r2SCAN+rVV10 run on BrGdH2O2 (P2_1/m, no. 11) finished: largest magnetic moment from the spin density integrated over an atomic sphere = 6.89 Bohr magnetons
r2SCAN+rVV10 run on C24H20N2O12 (P-1, no. 2) finished: electron effective mass = 3.00 m₀
r²SCAN run on BGe2Ru2Sr (P4/mmm, no. 123) finished: unscreened Drude plasma energy = 3.69 eV, lowest of the three principal unscreened plasma energies = 3.61 eV, lowest plasmon frequency = 16.39 eV, total solar absorptance of an opaque surface = 53 %, fraction of daylight transmitted by a 10-nm-thick film = 36 %, spectral width of the indefinite-permittivity range = 0.00 eV
r2SCAN+rVV10 run on AsCsSn (C2/m, no. 12) finished: calculated minimum direct band gap with spin-orbit coupling = 0.12 eV
r²SCAN run on PbZn2F6 (P-31m) finished: energy above the ground-state hull = 10 meV atom⁻¹, cohesive energy = 3.80 eV per atom, calculated density = 5.79 g cm⁻³, formation energy with SOC = -2.530 eV per atom
r²SCAN run on Ni9ZnSn2 (P4/mmm) finished: V/N = 12.1 Å³ per atom
r²SCAN run on K2O2Se2U (C2/m, no. 12) finished: K 3p orbital occupancy per atom = 6.0, occupied K 3p band center relative to the valence band maximum = -12.68 eV, U 6d orbital occupancy per atom = 2.3, occupied U 6d band center relative to the valence band maximum = -3.58 eV, U 5f orbital occupancy per atom = 2.7, occupied U 5f band center relative to the valence band maximum = -2.27 eV
r2SCAN+rVV10 run on BaSb2Zn (I4/mmm, no. 139) finished: V/N = 29.7 Å³ per atom
r²SCAN run on MoNbPdTi (P4mm, no. 99) finished: λ at the reflectance dip = 390 nm, reflectance R(λ_dip) = 52 %
r2SCAN+rVV10 run on Ca2SnSrTe4 (P2/m, no. 10) finished: electron DOS mass mde = 0.67 m₀, effective density of states in the conduction band at room temperature = 1.4e+19 cm^-3, CB1–CB2 separation = 0.01 eV, valence-band hole effective mass = 1.2 m₀, valence-band density-of-states effective mass = 2.2 m₀, effective density of states in the valence band at room temperature = 8e+19 cm^-3
r2SCAN+rVV10 run on PuH2I3 (P-1) finished: net magnetization = 0.28 T
r2SCAN+rVV10 shifted to the HSE06 gap run on Br6CdTh (R-3, no. 148) finished: zero-frequency electronic refractive index = 2.00, electronic part of the relative permittivity (εel) = 4.01, RI at 589 nm = 2.07, Δn(λ → ∞) = 0.002, birefringence (λ = 589 nm) = 0.004, Abbe number (νd) = 21
r²SCAN run on Ag2Zn2Al3 (C2/m) finished: Ag 4d orbital occupancy per atom = 9.8, band center ε_4d − EF of occupied Ag states = -5.58 eV, Zn 3d orbital occupancy per atom = 10, band center ε_3d − EF of occupied Zn states = -7.99 eV, Al 3p orbital occupancy per atom = 2.6, band center ε_3p − EF of occupied Al states = -4.00 eV
r2SCAN+rVV10 run on Br6InRb3 (P2_1/c, no. 14) finished: electron DOS mass mde = 0.72 m₀, effective density of states in the conduction band at room temperature = 1.5e+19 cm^-3, CB1–CB2 separation = 0.15 eV, valence-band hole effective mass = 11 m₀, valence-band density-of-states effective mass = 12 m₀, effective density of states in the valence band at room temperature = 1e+21 cm^-3
r²SCAN run on MnS5Sr2U (Cmc2_1, no. 36) finished: Mn 3d orbital occupancy per atom = 5.3, occupied Mn 3d band center relative to the valence band maximum = -2.98 eV, U 6d orbital occupancy per atom = 2.4, U 5f orbital occupancy per atom = 2.9, occupied U 5f band center relative to the valence band maximum = -0.84 eV, S 3p orbital occupancy per atom = 4.9
r²SCAN run on Ge3Mo5 (I4/mcm, no. 140) finished: ρλ along the worst axis = 18.9 ×10⁻¹⁶ Ω m²